Within r2SCAN meta-GGA, Si-site As in Mg2SiO4 in No. 36 (substituted fraction x = 1/6) is found to have a net spin magnetization integrated over the cell of 1 Bohr magnetons and a largest on-site spin moment of 0.210 Bohr magnetons.

Within DFT (PBEsol), Mo-site vanadium in double perovskite Sr2CaMoO6 (substituted fraction x = 1/4) is found to have a net spin magnetization integrated over the cell of 1 Bohr magnetons and a largest on-site spin moment of 0.196 Bohr magnetons.

Within r2SCAN meta-GGA, N-site Ge in CsNO2 in No. 152 (x_Ge = 16.7%) is found to have a net spin magnetization integrated over the cell of 1 Bohr magnetons and a largest on-site spin moment of 0.215 Bohr magnetons.

A neutral Br monovacancy in Cs2BrClF2 in No. 107 (supercell of 30 atoms) was studied in optB86b-vdW, where its net spin magnetization integrated over the cell equals 1 Bohr magnetons and its largest on-site spin moment equals 0.490 Bohr magnetons.

A neutral Sr monovacancy in SrAl2Se2Te2 in No. 66 (supercell of 28 atoms) was studied in DFT (PBEsol) (remark: doubtful: the moment doesn't fit the electron count, so bands are partly filled on this k-mesh), where its net spin magnetization integrated over the cell equals 0.593 Bohr magnetons and its largest on-site spin moment equals 0.073 Bohr magnetons.

Within DFT-LDA, Te-site Br in RbK2TeH in No. 123 (substituted fraction x = 1/8) is found to have a net spin magnetization integrated over the cell of 0.986 Bohr magnetons and a largest on-site spin moment of 0.226 Bohr magnetons.

A neutral Sn-on-S antisite defect (site 3 of 3) in Zr2Sn2S3Se5 in No. 156 (supercell of 36 atoms) was studied in DFT-LDA, where its net spin magnetization integrated over the cell equals 0.000 Bohr magnetons and its largest on-site spin moment equals 0.000 Bohr magnetons.

Er-site La in elpasolite Cs2NaErCl6 (substituted fraction x = 1/4) was studied in r2SCAN meta-GGA, where its net spin magnetization integrated over the cell equals 9 Bohr magnetons and its largest on-site spin moment equals 2.958 Bohr magnetons.

Within DFT (PBEsol), Mo-site vanadium in La2MoO6 in No. 142 (substituted fraction x = 1/4) is found to have a net spin magnetization integrated over the cell of 0.999 Bohr magnetons and a largest on-site spin moment of 0.077 Bohr magnetons.

Within LAK, Ga substituting for Cd (site 3 of 3) in Cd3Zn2S3Te2 in Cm (1 in 9) (remark: doubtful: the moment doesn't fit the electron count, so bands are partly filled on this k-mesh) is found to have a net spin magnetization integrated over the cell of 0.778 Bohr magnetons and a largest on-site spin moment of 0.231 Bohr magnetons.

O-site P (6-fold site) in Sr6ZrO8 in No. 225 (x_P = 12.5%) was studied in DFT (PBEsol), where its net spin magnetization integrated over the cell equals 1 Bohr magnetons and its largest on-site spin moment equals 0.256 Bohr magnetons.

Pb substituting for Al (site 2 of 4) in InGa3Al4P8 in R3m (1 in 12) was studied in r²SCAN+rVV10 (remark: doubtful), where its net spin magnetization integrated over the cell equals 0.125 Bohr magnetons and its largest on-site spin moment equals 0.017 Bohr magnetons.

Ru substituting for Zr in ZrO2 in P42/nmc (1 in 16) was studied in r²SCAN+D3(BJ)-ATM, where its net spin magnetization integrated over the cell equals 2 Bohr magnetons and its largest on-site spin moment equals 1.262 Bohr magnetons.

Within mBEEF, a neutral Li interstitial in CoBiAsO5 in P-1 (32-atom cell) is found to have a net spin magnetization integrated over the cell of 11 Bohr magnetons and a largest on-site spin moment of 2.677 Bohr magnetons.

Ag substituting for Al in chalcopyrite CuAlSe2 in I-42d (1 in 8) was studied in DFT (PBEsol) (remark: doubtful), where its net spin magnetization integrated over the cell equals 0.493 Bohr magnetons and its largest on-site spin moment equals 0.028 Bohr magnetons.

Vanadium-site Al in SrVSi2O7 in No. 11 (substituted fraction x = 1/4) was studied in DFT (PBEsol) (remark: doubtful: it relaxed to a cell whose proportions differ from the given one's by over 8%), where its net spin magnetization integrated over the cell equals 2 Bohr magnetons and its largest on-site spin moment equals 0.506 Bohr magnetons.

Within HSE06 hybrid DFT, Cd9Al2Zn13O24 in P31m (middle pair) (remark: doubtful) is found to have a net spin magnetization integrated over the cell of 0.500 Bohr magnetons and a largest on-site spin moment of 0.032 Bohr magnetons.

S-site As in Mg2OS in No. 59 (substituted fraction x = 1/8) was studied in DFT (PBEsol), where its net spin magnetization integrated over the cell equals 1 Bohr magnetons and its largest on-site spin moment equals 0.347 Bohr magnetons.

Within TM, a neutral Cs monovacancy in CsBC4N4 in No. 88 (supercell of 40 atoms) is found to have a net spin magnetization integrated over the cell of 1 Bohr magnetons and a largest on-site spin moment of 0.046 Bohr magnetons.

Re substituting for Ge (site 1 of 2) in GeSe2 in Fdd2 (1 in 12) was studied in DFT-LDA, where its net spin magnetization integrated over the cell equals 1 Bohr magnetons and its largest on-site spin moment equals 0.494 Bohr magnetons.

Within r²SCAN+rVV10, Te-site Ge (6-fold site) in Te4O9 in No. 148 (substituted fraction x = 1/8) is found to have a net spin magnetization integrated over the cell of 2 Bohr magnetons and a largest on-site spin moment of 0.162 Bohr magnetons.

A neutral In monovacancy (site 4 of 4) in In4GaAl3N8 in No. 8 (supercell of 32 atoms) was studied in r²SCAN+D4, where its net spin magnetization integrated over the cell equals 3 Bohr magnetons and its largest on-site spin moment equals 0.662 Bohr magnetons.

Within mTASK, a neutral Ca-on-Co antisite defect in CaCoAsO4F in No. 15 (supercell of 32 atoms) is found to have a net spin magnetization integrated over the cell of 9 Bohr magnetons and a largest on-site spin moment of 2.815 Bohr magnetons.

A neutral vanadium-on-I antisite defect (next to 1 Cd and 2 V) in a sheet of VCdI4 (supercell of 36 atoms) was studied in r2SCAN meta-GGA (remark: doubtful: the run may have ended in a false, metastable or unconverged electronic or spin state), where its net spin magnetization integrated over the cell equals 18 Bohr magnetons and its largest on-site spin moment equals 2.796 Bohr magnetons.